With DFT-PBEsol, we obtain for Ru7Ir (P-6m2) an electrical resistivity at 300 K of 7.2 uOhm cm.
Calculations on Al2NiPt (I-4m2) with DFT-PBEsol yield an electrical resistivity at 300 K of 10.6 uOhm cm.
With DFT-r2SCAN, we obtain for Mo2PtNi (Pmmm) an electrical resistivity at 300 K of 18.4 uOhm cm.
Calculations on ZnAlV6 (Amm2) with DFT-r2SCAN yield an electrical resistivity at 300 K of 101.2 uOhm cm.
Calculations on NbNiP2 (P6_3/mmc) (on the lattice of NiMoP2) with DFT-r2SCAN yield an electrical resistivity at 300 K of 14.0 uOhm cm.
With DFT-PBEsol, we obtain for InWTaC (P-6m2) an electrical resistivity at 300 K of 28.9 uOhm cm.
Calculations on NiAs-type niobium monosulfide (started as NiAs type) with DFT-PBEsol (remark: doubtful) yield an electrical resistivity at 300 K of 34.2 uOhm cm.
With DFT-r2SCAN, we obtain for Hf2SiGe (Amm2) (on the lattice of Ti2SiGe) an electrical resistivity at 300 K of 10.0 uOhm cm.